Computed values

| Crystal | Space group | Case | Theory | Result |
|---|---|---|---|---|
| CaLaS2 | - | (110) film, about 12 Å thick ({100} on the underlying cubic axes), with Mg for the outermost Ca | HSEsol | density of states within about 0.2 eV of the Fermi energy 0.331 states/eV per atom |
| Mg-La-Pd-In compound Mg$_3$La$_3$Pd$_2$In | P$\bar{6}$2m | (10$\bar{1}$0) slab, 19.6 Å film | MS-B86bl | theoretical energy gap 0.0 eV |
| Hf2Si | I4/mcm | Zr substituting for Hf, 1 in 16 | r2SCAN | density of states within about 0.4 eV of the Fermi energy 0.403 states/eV per atom |
| Sb4Te3 | C2/m | Pb substituting for Sb (site 4 of 4), 1 in 24 | r²SCAN+D3(BJ) | length of lattice vector b 4.282 Å; average distance from the dopant site to its 6 nearest neighbors 3.202 Å |